First-principles data

gas-phase reaction Hf(CH3O)3Cp + HOSiH2OSiH2OH → Hf(OSiH2OSiH2OH)(CH3O)3 + CpH, second reactant: a molecular model of a pair of neighbouring silanols; surface modeled: silica by ωB97M-V//ωB97X-D3(BJ) (remark: not checked against measurements; the new group bends back onto the metal, which a surface may not allow) -> Gibbs energy of reaction at 400 °C and 1 bar -34.2 kJ/mol